Simulation summary

RPBE predicts that a N atom occupying an O lattice site (N_{O}) (site 10 of 10) in Ta3VO10 [#6] (10% N doping) has a net spin magnetisation per cell of 1 μ_B and a maximum local spin moment of 0.322 μ_B.
PBEsol gives a neutral vacant Al site (Va_{Al}) (site 2 of 2) in ordered In0.2Ga0.4Al0.4N [#8] (30 atoms/cell) a net spin magnetisation per cell of 3.001 μ_B and a maximum local spin moment of 0.480 μ_B.
r2SCAN+D3(BJ) gives Cd substituting for Al (site 5 of 6) in Al6P2AsSb3 [Pmm2] (1 in 24) (remark: doubtful) a net spin magnetisation per cell of 0.003 μ_B and a maximum local spin moment of 0.000 μ_B.
rSCAN predicts that a neutral vacant N site (Va_{N}) in BaC2N2S2 [#15] (28 atoms/cell) has a net spin magnetisation per cell of 1 μ_B and a maximum local spin moment of 0.340 μ_B.
PBE predicts that B substituting for Si (site 2 of 2) in GeSi3O8 [C2/m] (1 in 9) (remark: doubtful) has a net spin magnetisation per cell of 0.490 μ_B and a maximum local spin moment of 0.100 μ_B.
PBE gives an As atom occupying a Se lattice site (As_{Se}) in a sheet of Sb2SeTe2 (biaxially strained in plane by +1.2%, doped at 1 in 7) (remark: doubtful) a net spin magnetisation per cell of 0.495 μ_B and a maximum local spin moment of 0.080 μ_B.
LDA gives a N atom occupying an O lattice site (N_{O}) (site 2 of 6) in TiSiO4 (titanium orthosilicate) [#3] (1 of 24 replaced) a net spin magnetisation per cell of 1 μ_B and a maximum local spin moment of 0.859 μ_B.
revTPSS predicts that a B atom occupying a Si lattice site (B_{Si}) in ordered MgSn0.5Si0.5O3 [#146] (1 of 4 replaced) has a net spin magnetisation per cell of 1 μ_B and a maximum local spin moment of 0.206 μ_B.